| crystal | case | functional | remark | a_iso(¹¹B) [MHz] | dipolar hyperfine coupling T of ¹¹B (A∥ = a_iso + 2T) [MHz] |
|---|---|---|---|---|---|
| hexagonal BN | V_B-N_B pair, at the measured lattice, charge +1, spin 1, about C2v symmetry, nucleus: B with 3 N at 1.43 to 1.47 Å, 2.51 Å from the atom with the most spin, mean of 2 alike | r2SCAN on HSE06 geometries | in a test radical the isotropic part was over 25% off the all-electron value | -1.17 | -0.55 |